CdSe [F-43m], in shear on (111) along [11-2], other stresses relaxed by r²SCAN (remark: not checked against measurements; another distortion may set in much earlier) => engineering shear strain at the peak stress 45.5 %
Ni2Si [Pnma], Co2Si-type structure, axes b < a < c, in shear on (101) along [010], other stresses relaxed by PBEsol (remark: not checked against measurements) => engineering shear strain at the peak stress 15.8 %
ZrSi2 [Cmcm], C49 structure, axes c < a < b, in shear on (010) along [100], other stresses relaxed by PBEsol (remark: not checked against measurements) => engineering shear strain at the peak stress 18.5 %
Ni2Al3 [P-3m1], D513 structure, in shear on (0001) along [-12-10], other stresses relaxed by r²SCAN (remark: not checked against measurements; the indices depend on the axes' setting, which may be turned 180° about c from the usual one) => engineering shear strain at the peak stress 19.2 %
AlAs [F-43m], in shear on (001) along [100], other stresses relaxed by RPBE (remark: not checked against measurements) => engineering shear strain at the peak stress 31.5 %
ZnSe [F-43m], in shear on (111) along [1-10], other stresses relaxed by RPBE (remark: not checked against measurements) => engineering shear strain at the peak stress 38.5 %
W5Si3 [I4/mcm], W5Si3-type structure, in shear on (110) along [1-11], other stresses relaxed by RPBE (remark: not checked against measurements) => engineering shear strain at the peak stress 21.9 %
HfO2 [Pca2_1], polar orthorhombic structure, axes b < c < a, in shear on (110) along [001], other stresses relaxed by RPBE (remark: not checked against measurements; the functionals may not fail in the same way; the crystal gives way abruptly) => engineering shear strain at the peak stress 4.4 %